Simulation summary

With ωB97M-V/SMD//B3LYP-D4, we obtain for the wet-etch step in which aqueous OH⁻ breaks the Si-O bond of the SiO$_2$ cluster model SiF$_3$-OSi(OH)$_3$ (6 additional explicit H₂O, etchant at 1 mol L⁻¹, associative reaction path) (remark: this method missed its lab check; no saddle was found, so a constrained structure stands in for it; in ωB97M-V/SMD it lies below a neighboring minimum, so is no barrier from that side) a G(TS6, Si-O breaking) − G(separated reactants) at 25 °C of -50.7 kJ/mol.